HSEsol gives the (110) surface of NbPd2 (I4/mmm) (4.7 Å film) (remark: doubtful: it includes the strain energy of another functional's geometry) a surface energy of 2.03 J/m^2.